At the r²SCAN+D3(BJ) level, HfZr2S4Se2 in P-3m1, #164 (remark: without LO-TO splitting) shows a highest optical phonon frequency at Γ of 336 cm⁻¹. According to SevenNet-l3i5 (machine-learned potential), LuAuO2 in P63/mmc, #194 (remark: without LO-TO splitting) has a highest optical phonon frequency at Γ of 618 cm⁻¹. According to PET-OMAD-S (machine-learned potential), IrAgCuGa in F-43m, #216 (remark: without LO-TO splitting) has a highest optical phonon frequency at Γ of 199 cm⁻¹. According to r2SCAN, Ir6SiGe in I-42m (+1.5% uniaxial strain along [001]) (remark: without LO-TO splitting) has a highest optical phonon frequency at Γ of 397 cm⁻¹. According to HSE06, TaPd in P4/nmm, #129 (uniaxial strain ε = -0.8% along [100]) (remark: without LO-TO splitting) has a highest optical phonon frequency at Γ of 205 cm⁻¹. According to r2SCAN, ZnInGaGeN4 in Pm (remark: without LO-TO splitting) has a highest optical phonon frequency at Γ of 744 cm⁻¹. According to r2SCAN, VIr2Rh in P4/mmm (+2% biaxial strain in the (110) plane) (remark: without LO-TO splitting) has a highest optical phonon frequency at Γ of 203 cm⁻¹. According to PBEsol, Cu2In in C2/c, #15 (+2.4% biaxial (010) strain at constant perpendicular cell length) (remark: without LO-TO splitting) has a highest optical phonon frequency at Γ of 187 cm⁻¹. At the HSE06 level, MgCd3O4 in P-43m (-1.5% uniaxial strain along [110]) (remark: without LO-TO splitting) shows a highest optical phonon frequency at Γ of 509 cm⁻¹. According to PBEsol+D3(BJ), GaAl3As2Sb2 in P3m1, #156 (remark: without LO-TO splitting) has a highest optical phonon frequency at Γ of 370 cm⁻¹. According to PBEsol, Ba3In2O6 in I4/mmm, #139 (uniaxial strain ε = +2% along [110]) (remark: without LO-TO splitting) has a highest optical phonon frequency at Γ of 566 cm⁻¹. According to Stillinger-Weber (force field), Cd7S6Se in R3m, #160 (remark: without LO-TO splitting) has a highest optical phonon frequency at Γ of 379 cm⁻¹. At the r2SCAN level, MoNi6Zn in P4/mmm, #123 (remark: without LO-TO splitting) shows a highest optical phonon frequency at Γ of 287 cm⁻¹. According to PBEsol, TaHfInC in P-6m2, #187 (remark: without LO-TO splitting) has a highest optical phonon frequency at Γ of 643 cm⁻¹. According to rev-vdW-DF2, AlB2-type zirconium diboride (sheared by +6.75% between the [11-20] and [1-100] axes) (remark: without LO-TO splitting) has a highest optical phonon frequency at Γ of 858 cm⁻¹. According to PET-OMat-S (machine-learned potential), Cd3In2GaP3Se3 in Cm, #8 (remark: without LO-TO splitting) has a highest optical phonon frequency at Γ of 324 cm⁻¹.